DFT results

- regular O atom (as a self-trapping site) near the interface of amorphous HfO2 on amorphous In3GaZn2O8, 2-coordinated site (all Hf) in amorphous HfO2, 5.3 Å away from interface 2: HSE (remark: one site in one model; the glass itself may hold the carrier; the carrier is trapped on other atoms nearby; this method missed its lab check; includes rebonding) optical (vertical) transition level ε_opt(+1→0) with respect to the valence band maximum of amorphous In3GaZn2O8 2.26 eV, Franck-Condon shift in the final state of the +1 → 0 charge transition 1.57 eV, mass-weighted atomic displacement on charge capture or emission, ΔQ (+1/0) 6.7 amu^½ Å